r2SCAN+rVV10 gives the band of the antisymmetric C-H stretch of CH3 bonded to C (one mode per cell) at the reacting site after the step Pt(MeCp)Me3 → Pt(MeCp)Me2* + Me* on uncovered (111) face of iridium (1.0 nm² supercell) (remark: not checked against measurements; other bonds also changed, which the equation doesn't show; the product may have lower forms) an IR band intensity per simulation cell (electric field along the surface normal) of 1.9 km/mol. rev-vdW-DF2 predicts that the reaction SiH3CH3* → SiH2CH3* + H* on Si-terminated Mo3Si(110) precovered with 17.0 O per nm² (1.35 nm² cell) (remark: the layer has a lower arrangement that the search missed; the surface itself rearranges; counts from the reactant's rearranged layer; the top may be too high, as its layer is in a higher form than the reactant's; the search may have missed a lower arrangement of the layer; may include a further rebuilding of the surface) has a length of the breaking Si-H bond in the transition state of 2.08 Å, a transition-state imaginary-mode wavenumber with immobile slab atoms, sign dropped of 918 cm⁻¹, a Q_ads^TS (Bader, net) of -0.13 e and a ZPE correction to the forward barrier of -0.07 eV. rev-vdW-DF2 gives the band of the rock of CH3 bonded to Hf (the higher in wavenumber of 2 such; one mode per cell) at the reacting site after the step O-H* + HfCp2Me2 → O-Hf(C5H5)2Me* + CH4 on hydroxylated (101) face of α-cristobalite SiO2 with 4.9 OH nm⁻² present as single silanols (1.6 nm² supercell) (remark: such values missed their lab check in r2SCAN+rVV10; the product may have lower forms) a harmonic normal-mode frequency of 723 cm⁻¹. GGA-PBEsol predicts that the band of the antisymmetric N-H stretch of weakly hydrogen-bonded NH2 bonded to Si (5 modes per cell) at the reacting site after the step N-H* + MoF6 → N-MoF5* + HF on β-Si3N4(0001) functionalized with NH2 at 6.0/nm² and NH at 6.0/nm² (1.5 nm² supercell) (remark: not checked against measurements; other bonds also changed, which the equation doesn't show; the product may have lower forms) has an IR band intensity per simulation cell (electric field along the surface normal) of 34 km/mol. r2SCAN + T-matrix and Boltzmann transport predicts that Cu incorporated on the Ga sublattice (CuGa) in corundum-type Ga2O3 (neutral defect with 2 unpaired electrons, concentration 1 × 10²⁰ cm⁻³, directionally averaged) (remark: this method missed its lab check; leaves out scattering by the defect's spin or reorientation) has a loss of lattice thermal conductivity (LTC) at room temperature of 1.3 % and an increase in thermal resistivity at room temperature of 0.81 m K/kW. PBEsol on HSE06 geometries predicts that the Ta interstitial (Ta_i) in alpha-Al2O3 (R-3c) (charge +1, spin 1, about S6 symmetry, nucleus: O with 4 Al at 1.84 to 1.98 Å, 4.29 Å from the atom with the most spin, mean of 6 alike) has a ¹⁷O isotropic hyperfine coupling constant of -0.92 MHz, an axial component of the ¹⁷O hyperfine tensor, (A∥ − A_iso)/2 of -0.24 MHz and a local spin population from Voronoi analysis of 0.002 electrons. LAK on r2SCAN geometries predicts that rhombohedral InGaZnO4 (R3m) with Pb substituting for 11.1% of the Zn (1.4×10²¹ dopants per cm³) (Ga and Zn ordered into separate layers, periodic impurities in the neutral charge state, lattice vectors from r2SCAN before doping, SOC off) (remark: not checked against measurements) has a computed forbidden energy gap of the dopant-free host of 1.981 eV and a computed bandgap from the top of the filled bands to the bottom of the empty bands in the doped cell, on the sampled k-mesh of 1.255 eV. r2SCAN+rVV10 gives Ti at the coherent interface of Cu(111) with two sheets of h-BN (substituting on the most open Cu site, one solute atom per 0.66 nm², matched at 1:1 surface cells, rotated by 0°, BN strained by 0.7% and 0.7%) (remark: not checked against measurements; an idealized interface, with no sites tried inside the BN) a segregation energy relative to a substitutional site in bulk Cu (negative = favorable segregation) of 0.06 eV. r2SCAN + harmonic transition-state theory predicts that an interface-adjacent O vacancy for o-Hf0.5Zr0.5O2(100) on a-SiO2 (1.8 Å into the orthorhombic Hf0.5Zr0.5O2 from interface 1, total charge +2, reaction: H in the O vacancy + H on a nearby anion → the vacancy + H2) (remark: one path at one site in one model; may include a change elsewhere in the stack; the reactants have a lower arrangement; only H's modes are counted; no tunnelling; not checked against measurements) has a hydrogen-to-deuterium isotope effect on the forward reaction rate at 125 °C of 2.8 and a hydrogen-to-deuterium isotope effect on the forward reaction rate at 400 °C of 2.0. r2SCAN+rVV10 predicts that the reaction Si-O + HBr → Si-Br + H-O of one molecule with one Si-O bond in amorphous SiO2 with one OH group to six Si (modelled as Si36O75H6) (at one 1.61 Å bond picked for a low product, with the attacked Si bonded to 4 O, and the leaving O to 2 Si at an angle of 141° to the bond, at the transition state) (remark: the glass is a bond-switching model) has a Si–O distance (attacked atom to leaving atom) of 1.80 Å, a distance between the attacked Si and the Br of the molecule of 2.72 Å, a distance between the attacking molecule's bromine and the transferring hydrogen of 1.98 Å and an O···H distance (leaving atom to transferred atom) of 1.05 Å. r²SCAN predicts that Ge impurity at the (20-21) symmetric tilt boundary with [1-210] tilt axis in hexagonal close-packed Ru (solute on the Ru site 1.2 Å away from the interface plane, boundary area of 0.72 nm² per solute atom) (remark: this method missed its lab check) has a segregation energy relative to a substitutional site in bulk Ru (negative = favorable segregation) of -0.63 eV. DD-RSH-CAM predicts that Br incorporated on the O sublattice (BrO) in HfSiO4 (I4_1/amd) has a shortest Br–Si bond length, q = +1 of 2.15 Å, a bromine displacement from the lattice site in the +1 charge state of 0.37 Å, a shortest Br–Hf bond length, q = -1 of 2.44 Å and a bromine displacement from the lattice site in the -1 charge state of 0.30 Å. r2SCAN+rVV10 predicts that the reaction Si-O + H2 → Si-H + H-O of one molecule with one Si-O bond in amorphous Al2SiO5 (at one 1.57 Å bond picked for a low transition state, with the attacked Si bonded to 4 O, and the leaving O to 1 Si and 1 Al at an angle of 121° to the bond) (remark: barely checked against measurements; a learned potential made the glass; other bonds change too; probably about 0.2 eV too low, to judge by coupled cluster on molecules; the search is unsure in glasses with a metal; the attacked bond doesn't fully break) has a transition-state energy relative to the gas-phase molecule and pristine glass of 1.67 eV and an activation barrier ΔE‡ referenced to the molecule's most stable precursor state at the bond of 1.56 eV. rev-vdW-DF2 predicts that the elementary step cyclo[C(CH2O)CHCHCHCH]* → cyclo[C(CH2)CHCHCHCH]* + O* on the Rh(100) surface has a length of the breaking O-C bond in the transition state of 2.22 Å, a transition-state imaginary-mode wavenumber with immobile slab atoms, sign dropped of 218 cm⁻¹, a Q_ads^TS (Bader, net) of -0.77 e and a ZPE correction to the forward barrier of -0.08 eV. r2SCAN+rVV10 gives intralayer interstitial Te in free-standing monolayer WTe2 (2H phase) (remark: the same atoms are lower as another defect; such values missed their lab check) a charge-state transition level (0/−1) under the CBM of 0.00 eV. r2SCAN molecular dynamics predicts that the recoil ejection of GeCl from the surface of initially bare Ge(100), with buckled dimers (p(2×2)), then modified (added Cl: 3.1 per nm²) (kick along the outward normal to the group GeCl as a whole, which has 3 Ge-Ge bonds to the surface and whose Ge lies 2.03 Å below the highest atom, 1.28 nm² cell at 0 K, one trajectory after a recoil of 6.1 eV) has an outward normal displacement Δz of GeCl at 16.24 fs of 0.52 Å, an outward normal displacement Δz of GeCl at 33.82 fs of 1.03 Å, an outward normal displacement Δz of GeCl at 57.56 fs of 1.57 Å, an outward normal displacement Δz of GeCl at 82.61 fs of 2.06 Å, an outward normal displacement Δz of GeCl at 109.41 fs of 2.52 Å and an outward normal displacement Δz of GeCl at 145.13 fs of 3.04 Å.